DFT results

- Y2TeO6 in R-3, on the lattice of La2TeO6: DFT (PBEsol) (remark: doubtful) hole effective mass (harmonic mean over directions) 2.622 m₀
- MgZn6O7 in Cm, +1.5% biaxial strain in the (001) plane: DFT (PBE) hole effective mass (harmonic mean over directions) 0.512 m₀, strain energy Es 2.253 meV atom⁻¹, mean biaxial stress (tension positive) 2.048 GPa